[transition-state theory on ωB97M-V//r2SCAN+rVV10] methylated amorphous SiO2 with 2.8 Si-CH3/nm² and 1.4 OH/nm² (model of SiOCH), (ethylcyclopentadienyl)(pyrrolyl)ruthenium adsorbed on a full inhibitor layer of acetic acid (bound by AcOH + OH* → C2H3O2* + H2O; 0.7 per nm²), 10 Pa gas pressure, 1.45 nm² cell (remark: not checked against measurements; one patch of a glass that a learned potential made; the slab may have a lower form; with estimated vibrations): log₁₀ of the equilibrium fractional surface coverage of the undissociated molecule at 250 °C, reactions excluded = -7.8
[transition-state theory on rev-vdW-DF2//r2SCAN+rVV10] clean Ru(0001) surface, (ethylcyclopentadienyl)(pyrrolyl)ruthenium adsorbed on a full inhibitor layer of acetylacetone (enol) (bound by Hacac → C5H7O2* + ½ H2; 2.5 per nm²), 10 Pa gas pressure, 1.57 nm² cell (remark: not checked against measurements; with estimated vibrations): log₁₀ of the equilibrium fractional surface coverage of the undissociated molecule at 250 °C, reactions excluded = -6.9
[transition-state theory on optB88-vdW//r2SCAN+rVV10] clean TiN(100), WCl5 adsorbed, 10 Pa gas pressure, 1.16 nm² cell (remark: not checked against measurements): log₁₀ of the equilibrium fractional surface coverage of the undissociated molecule at 250 °C, reactions excluded = 0.0
[transition-state theory on r2SCAN+rVV10] clean W(110) surface, ZrCl4 adsorbed on a full inhibitor layer of (dimethylamino)trimethylsilane (bound by SiMe3(NMe2) → SiC5H14N* + ½ H2; 2.0 per nm²), less one molecule per cell,, 10 Pa gas pressure, 1.48 nm² cell (remark: not checked against measurements; with estimated vibrations): log₁₀ of the equilibrium fractional surface coverage of the undissociated molecule at 250 °C, reactions excluded = 0.0
[transition-state theory on HSE06-D3(BJ)//r2SCAN+rVV10] amorphous Si3N4 with 4.3 NH2 and 4.3 NH per nm², acetylacetone (enol) adsorbed, 1.16 nm² cell, gas at 10 Pa (remark: not checked against measurements; one patch of a glass that a learned potential made; the slab has a lower form): log₁₀ of the equilibrium fractional surface coverage of the undissociated molecule at 250 °C, reactions excluded = -6.8
[transition-state theory on rev-vdW-DF2//r2SCAN+rVV10] non-crystalline Al2O3 with 7.2 surface OH groups per square nanometer, WCl5 adsorbed, 10 Pa gas pressure, 1.11 nm² cell (remark: not checked against measurements; includes a surface proton's move; one patch of a glass that a learned potential made; the adsorbed molecule has a nearly broken bond; the slab has a lower form): log₁₀ of the equilibrium fractional surface coverage of the undissociated molecule at 250 °C, reactions excluded = 0.0
[transition-state theory on optB88-vdW//r2SCAN+rVV10] bare Cu(111), (cyclopentadienyl)tris(dimethylamido)hafnium adsorbed, 0.88 nm² cell, gas at 10 Pa (remark: not checked against measurements; crowded by its periodic images): log₁₀ of the equilibrium fractional surface coverage of the undissociated molecule at 250 °C, reactions excluded = -8.2
[transition-state theory on ωB97M-V//r2SCAN+rVV10] non-crystalline HfO2 with 6.7 surface OH groups per square nanometer, tetrakis(tert-butoxo)hafnium adsorbed on a full inhibitor layer of acetylacetone (enol) (bound by Hacac + OH* → C5H7O2* + H2O; 3.3 per nm²), 10 Pa gas pressure, 1.19 nm² cell (remark: not checked against measurements; crowded by its periodic images; one patch of a glass that a learned potential made; with estimated vibrations): log₁₀ of the equilibrium fractional surface coverage of the undissociated molecule at 250 °C, reactions excluded = -6.4